Calculated properties

When Sc4HfN4 in I4/m is calculated with LDA, the bulk modulus K is 194 GPa. We ran r²SCAN+rVV10 on CuRbO in #139 and found that its D_calc is 4.30 g/cc, its formation energy with respect to competing phases is -55 meV atom⁻¹ and its cohesive energy is 3.68 eV per atom. When Ti4GaN3 in #194 is calculated with r²SCAN, the shear elastic modulus is 158 GPa and the Young's modulus of elasticity is 382 GPa. We ran HSE06 on BeCdTe2 in #33 and found that its net magnetic moment μ is 0.00 Bohr magnetons per atom.